Computed values

monoclinic InScY6N8 [#10], Si-on-N substitution (Si_N) (site 3 of 4), 1/16 substitution
functional: r2SCAN+D3(BJ)
ΔE_sub: 5.46 eV

rhombohedral MgK2C2O6 [#166], Ag-on-Mg substitution (Ag_Mg), 1/4 substitution
functional: WC
remark: doubtful: it includes the strain energy of another functional's geometry
ΔE_sub: 6.85 eV